the cleavage of one H atom from adsorbed CH3CH to form CH3C* and H* on the Sc/Si termination of ScSi(010) (axes chosen so that c < a < b) was studied in harmonic transition-state theory on optB88-vdW//rev-vdW-DF2 (remark: the same calculation in rev-vdW-DF2 missed its lab check on barriers), where its log10(k1/s⁻¹), forward step, T = 200 °C equals 4.9, its log10(k1/s⁻¹), forward step, T = 300 °C equals 6.3, its log10(k1/s⁻¹), forward step, T = 400 °C equals 7.2 and its log10(k_rev/s⁻¹) at 300 °C, per site at unit coverages equals 3.3.

Within harmonic transition-state theory on rev-vdW-DF2, the reaction (EtCp)* → cyclo[C(CHCH3)CHCHCHCH]* + H* on Ir(111) (remark: this method missed its lab check on barriers) is found to have a log10(k1/s⁻¹), forward step, T = 200 °C of 9.7, a log10(k1/s⁻¹), forward step, T = 300 °C of 10.3, a log10(k1/s⁻¹), forward step, T = 400 °C of 10.7 and a log10(k_rev/s⁻¹) at 300 °C, per site at unit coverages of 4.7.

Within harmonic transition-state theory on r2SCAN+rVV10//rev-vdW-DF2, MoO(NH)(OH)Cl2* dissociation to MoO(OH)Cl2* + NH* on β-Mo2N(001) (Mo/N termination) (remark: the same calculation in rev-vdW-DF2 missed its lab check on barriers; a lower path, on which other bonds change too, may exist; a much lower path may exist) is found to have a log10(k1/s⁻¹), forward step, T = 200 °C of -3.1, a log10(k1/s⁻¹), forward step, T = 300 °C of -0.1, a log10(k1/s⁻¹), forward step, T = 400 °C of 2.0 and a log10(k_rev/s⁻¹) at 300 °C, per site at unit coverages of -5.7.

the dissociation of adsorbed Al(CH3)2BrCl into adsorbed Al(CH3)2Cl and Br on the Al/Sc-terminated Al3Sc(111) surface was studied in harmonic transition-state theory on RPBE//rev-vdW-DF2, where its log10(k1/s⁻¹), forward step, T = 200 °C equals 10.8, its log10(k1/s⁻¹), forward step, T = 300 °C equals 11.1, its log10(k1/s⁻¹), forward step, T = 400 °C equals 11.3 and its log10(k_rev/s⁻¹) at 300 °C, per site at unit coverages equals 8.6.

the reaction PtF4* → PtF3* + F* on Si-terminated PtSi(011) (axes b < a < c) was studied in harmonic transition-state theory on RPBE//rev-vdW-DF2 (remark: further bonds break past the saddle), where its log10(k1/s⁻¹), forward step, T = 200 °C equals 11.3, its log10(k1/s⁻¹), forward step, T = 300 °C equals 11.5, its log10(k1/s⁻¹), forward step, T = 400 °C equals 11.7 and its log10(k_rev/s⁻¹) at 300 °C, per site at unit coverages equals -4.5.

Within harmonic transition-state theory on optB88-vdW//rev-vdW-DF2, the Ni(PF3)3* fragmentation step giving Ni(PF3)2* + PF3* on a NiSi(111) slab with an Ni/Si mixed termination (remark: the same calculation in rev-vdW-DF2 missed its lab check on barriers; an earlier saddle may be higher) is found to have a log10(k1/s⁻¹), forward step, T = 200 °C of 6.5, a log10(k1/s⁻¹), forward step, T = 300 °C of 7.5, a log10(k1/s⁻¹), forward step, T = 400 °C of 8.2 and a log10(k_rev/s⁻¹) at 300 °C, per site at unit coverages of 3.8.

Within harmonic transition-state theory on optB88-vdW//rev-vdW-DF2, CH3CH2CH2CH3(ads) → CH3CH2CH2CH2(ads) + H(ads) on Al-terminated RuAl(100) (remark: the same calculation in rev-vdW-DF2 missed its lab check on barriers) is found to have a log10(k1/s⁻¹), forward step, T = 200 °C of -3.0, a log10(k1/s⁻¹), forward step, T = 300 °C of -0.4, a log10(k1/s⁻¹), forward step, T = 400 °C of 1.4, a log10(k_rev/s⁻¹) at 300 °C, per site at unit coverages of -0.5 and a common logarithm of the reaction probability per molecule striking the surface from the gas at 300 °C of -12.2.

the reaction Ti(NH3)I4* → TiI4* + NH3* on N/Ti-terminated TiN(100) was studied in harmonic transition-state theory on RPBE//rev-vdW-DF2 (remark: no saddle, and the path may rise further), where its log10(k1/s⁻¹), forward step, T = 200 °C equals 2.7, its log10(k1/s⁻¹), forward step, T = 300 °C equals 4.8 and its log10(k1/s⁻¹), forward step, T = 400 °C equals 6.3.

Within harmonic transition-state theory on r2SCAN+rVV10//rev-vdW-DF2, the reaction SiHF2* → SiF2* + H* on Si-terminated C49-TiSi2(021) (axes a < c < b) (remark: the same calculation in rev-vdW-DF2 missed its lab check on barriers; the barrier may be too low, as DFT didn't follow the whole path) is found to have a log10(k1/s⁻¹), forward step, T = 200 °C of 7.3, a log10(k1/s⁻¹), forward step, T = 300 °C of 8.3, a log10(k1/s⁻¹), forward step, T = 400 °C of 9.0 and a log10(k_rev/s⁻¹) at 300 °C, per site at unit coverages of 4.7.

the surface reaction CH3CH2OH_ads → CH3CHOH_ads + H_ads on single-crystal Ni(111) was studied in harmonic transition-state theory on rev-vdW-DF2 (remark: this method missed its lab check on barriers), where its log10(k1/s⁻¹), forward step, T = 200 °C equals 6.4, its log10(k1/s⁻¹), forward step, T = 300 °C equals 7.5, its log10(k1/s⁻¹), forward step, T = 400 °C equals 8.3, its log10(k_rev/s⁻¹) at 300 °C, per site at unit coverages equals 8.0 and its common logarithm of the reaction probability per molecule striking the surface from the gas at 300 °C equals -3.4.

the reaction Al(acac)* → Al* + acac* on Al/Ir-terminated IrAl(110) (acac: acetylacetonate) was studied in harmonic transition-state theory on optB88-vdW//rev-vdW-DF2 (remark: the same calculation in rev-vdW-DF2 missed its lab check on barriers), where its log10(k1/s⁻¹), forward step, T = 200 °C equals -13.6, its log10(k1/s⁻¹), forward step, T = 300 °C equals -9.1, its log10(k1/s⁻¹), forward step, T = 400 °C equals -5.9 and its log10(k_rev/s⁻¹) at 300 °C, per site at unit coverages equals 6.0.

Within harmonic transition-state theory on r2SCAN+rVV10//rev-vdW-DF2, Al(Me-amd)Cl2* → AlCl2* + Me-amd* on Al/Rh-terminated RhAl(110) (Me-amd: N,N'-dimethylacetamidinate) (remark: the same calculation in rev-vdW-DF2 missed its lab check on barriers) is found to have a log10(k1/s⁻¹), forward step, T = 200 °C of 10.8, a log10(k1/s⁻¹), forward step, T = 300 °C of 11.2, a log10(k1/s⁻¹), forward step, T = 400 °C of 11.5 and a common logarithm of the reaction probability per molecule striking the surface from the gas at 300 °C of 0.0.

the reaction HfNCl2* → HfCl2* + N* on Hf/N-terminated HfN(100) was studied in harmonic transition-state theory on rev-vdW-DF2 (remark: this method missed its lab check on barriers; the program warned about an electronic state), where its log10(k1/s⁻¹), forward step, T = 200 °C equals -19.9, its log10(k1/s⁻¹), forward step, T = 300 °C equals -14.2, its log10(k1/s⁻¹), forward step, T = 400 °C equals -10.2 and its log10(k_rev/s⁻¹) at 300 °C, per site at unit coverages equals 6.6.

the reaction Ru(C2H5)Cl(CO)3* + H* → RuCl(CO)3* + C2H6* on Ru(0001) was studied in harmonic transition-state theory on RPBE//rev-vdW-DF2 (remark: a ligand is bound by another atom than usual), where its log10 of the forward rate constant in site⁻¹ s⁻¹ at 200 °C and unit coverages equals 1.5, its log10 of the forward rate constant in site⁻¹ s⁻¹ at 300 °C and unit coverages equals 3.6 and its log10 of the forward rate constant in site⁻¹ s⁻¹ at 400 °C and unit coverages equals 5.0.

Within harmonic transition-state theory on rev-vdW-DF2, the surface reaction CH3CH2CH3_ads → CH3CH2CH2_ads + H_ads on single-crystal Mo(321) (remark: this method missed its lab check on barriers) is found to have a log10(k1/s⁻¹), forward step, T = 200 °C of 8.9, a log10(k1/s⁻¹), forward step, T = 300 °C of 9.5, a log10(k1/s⁻¹), forward step, T = 400 °C of 10.0, a log10(k_rev/s⁻¹) at 300 °C, per site at unit coverages of 0.8 and a common logarithm of the reaction probability per molecule striking the surface from the gas at 300 °C of -2.4.

Within harmonic transition-state theory on optB88-vdW//rev-vdW-DF2, SiCl4(ads) → SiCl3(ads) + Cl(ads) on Si-terminated Mo3Si(110) (remark: the same calculation in rev-vdW-DF2 missed its lab check on barriers; DFT didn't follow the whole path) is found to have a log10(k1/s⁻¹), forward step, T = 200 °C of 8.7, a log10(k1/s⁻¹), forward step, T = 300 °C of 9.3, a log10(k1/s⁻¹), forward step, T = 400 °C of 9.7, a log10(k_rev/s⁻¹) at 300 °C, per site at unit coverages of -0.5 and a common logarithm of the reaction probability per molecule striking the surface from the gas at 300 °C of -2.1.

Within harmonic transition-state theory on rev-vdW-DF2, SiH3_ads → SiH2_ads + H_ads on silicon-terminated tetragonal MoSi2(112) (remark: this method missed its lab check on barriers; the saddle has no imaginary mode on a rigid slab) is found to have a log10(k1/s⁻¹), forward step, T = 200 °C of 8.9, a log10(k1/s⁻¹), forward step, T = 300 °C of 9.3, a log10(k1/s⁻¹), forward step, T = 400 °C of 9.6 and a log10(k_rev/s⁻¹) at 300 °C, per site at unit coverages of 7.0.

CH3NH(ads) → CH2NH(ads) + H(ads) on Si-terminated NiSi2(111) was studied in harmonic transition-state theory on optB88-vdW//rev-vdW-DF2 (remark: the same calculation in rev-vdW-DF2 missed its lab check on barriers), where its log10(k1/s⁻¹), forward step, T = 200 °C equals 1.9, its log10(k1/s⁻¹), forward step, T = 300 °C equals 3.6, its log10(k1/s⁻¹), forward step, T = 400 °C equals 4.8 and its log10(k_rev/s⁻¹) at 300 °C, per site at unit coverages equals 9.2.

Within harmonic transition-state theory on rev-vdW-DF2, the surface step CH2C* + O* → CHC* + OH* on the (211) face of rhodium (remark: this method missed its lab check on barriers) is found to have a log10 of the forward rate constant in site⁻¹ s⁻¹ at 200 °C and unit coverages of 1.1, a log10 of the forward rate constant in site⁻¹ s⁻¹ at 300 °C and unit coverages of 3.1, a log10 of the forward rate constant in site⁻¹ s⁻¹ at 400 °C and unit coverages of 4.6 and a log10(k_rev/s⁻¹) at 300 °C, per site at unit coverages of -2.1.

Within harmonic transition-state theory on RPBE//rev-vdW-DF2, the surface reaction Al(CH3)3I_ads → Al(CH3)2I_ads + CH3_ads over Cu(111) (remark: an adsorbate has partly split) is found to have a log10(k1/s⁻¹), forward step, T = 200 °C of 2.5, a log10(k1/s⁻¹), forward step, T = 300 °C of 4.1 and a log10(k1/s⁻¹), forward step, T = 400 °C of 5.2.

cyclo[CH(SiH)CHCHCHCH]* -> (Cp)* + SiH* on Si-terminated NbSi2(10-12) was studied in harmonic transition-state theory on rev-vdW-DF2 (remark: this method missed its lab check on barriers), where its log10(k1/s⁻¹), forward step, T = 200 °C equals 8.8, its log10(k1/s⁻¹), forward step, T = 300 °C equals 9.8, its log10(k1/s⁻¹), forward step, T = 400 °C equals 10.5 and its log10(k_rev/s⁻¹) at 300 °C, per site at unit coverages equals 7.5.

Within harmonic transition-state theory on r2SCAN+rVV10//rev-vdW-DF2, the reaction AlH(CH3)2* + NiCl2* → AlH(CH3)2Cl* + NiCl* on Al/Ni-terminated NiAl(110) (remark: the same calculation in rev-vdW-DF2 missed its lab check on barriers; only an estimate, as no saddle converged; further bonds break past the saddle) is found to have a log10 of the forward rate constant in site⁻¹ s⁻¹ at 200 °C and unit coverages of -0.1, a log10 of the forward rate constant in site⁻¹ s⁻¹ at 300 °C and unit coverages of 1.9, a log10 of the forward rate constant in site⁻¹ s⁻¹ at 400 °C and unit coverages of 3.4 and a log10(k_rev/s⁻¹) at 300 °C, per site at unit coverages of 9.3.

the surface reaction Ta(NH)I5* → TaI5* + NH* on the N termination of ε-phase TaN(10-11) was studied in harmonic transition-state theory on optB88-vdW//rev-vdW-DF2 (remark: the same calculation in rev-vdW-DF2 missed its lab check on barriers; a pose with a barely broken bond is lower; the path may rise further; the barrier may be far too high, as the path may not begin at the reactant's lowest pose; only an estimate, as no saddle converged; a reactant or product has no intact minimum), where its log10(k1/s⁻¹), forward step, T = 200 °C equals 10.7, its log10(k1/s⁻¹), forward step, T = 300 °C equals 11.1 and its log10(k1/s⁻¹), forward step, T = 400 °C equals 11.4.

Within harmonic transition-state theory on r2SCAN+rVV10//rev-vdW-DF2, C2H4(ads) → CH2CH(ads) + H(ads) on Si-terminated TaSi2(10-12) (remark: the same calculation in rev-vdW-DF2 missed its lab check on barriers) is found to have a log10(k1/s⁻¹), forward step, T = 200 °C of 5.6, a log10(k1/s⁻¹), forward step, T = 300 °C of 7.0, a log10(k1/s⁻¹), forward step, T = 400 °C of 7.9, a log10(k_rev/s⁻¹) at 300 °C, per site at unit coverages of 4.3 and a common logarithm of the reaction probability per molecule striking the surface from the gas at 300 °C of -0.1.